Calculated properties

## HgScOSe (#12)
PBEsol results
Sc-site bond length averaged over the 4 nearest neighbours: 2.079 Å

## ScPS2Se2 (C2)
r²SCAN results
Sc-site bond length averaged over the 4 nearest neighbours: 2.622 Å